DFT results

Task: estimate the DD-PBE0 on HSE06 geometries result for a substitutional Sc impurity at the Ga site complexed with a substitutional Cd impurity at the Ga site (Sc_Ga–Cd_Ga) in alpha-GaN (charge 0, spin 1/2, about Cs symmetry, nucleus: Ga with 4 N at 1.93 to 1.95 Å, 1.95 Å from the atom with the most spin) (remark: the isotropic part lacks core polarization).
Answer: Fermi contact term for ⁶⁹Ga -79.5 MHz and dipolar hyperfine coupling T(⁶⁹Ga) (A∥ = A_iso + 2T) 1.25 MHz